Simulation summary

## LuNi2B2C [I4/mmm]
r2SCAN results
density of states within about 0.4 eV of the Fermi energy: 0.367 states/eV per atom

## Sc2In3Al3N8 [Cm]
PBE results
a-axis lattice constant: 12.40 angstrom
length of lattice vector b: 3.373 angstrom
c-axis lattice parameter: 11.73 angstrom